First-principles data

When Al(C2H5)3 adsorbed on Al/Ni-terminated NiAl(110) precovered with 2.1 PF3 per nm² (0.94 nm² cell) is calculated with rev-vdW-DF2, the shortest bond from adsorbate Al to surface Ni is 2.53 Å, the shortest bond from adsorbate Al to surface Al is 2.73 Å, the shortest bond from adsorbate C to surface Al is 2.17 Å, the longest Al-C bond length within the adsorbate is 2.33 Å and the longest C-C bond length within the adsorbate is 1.54 Å.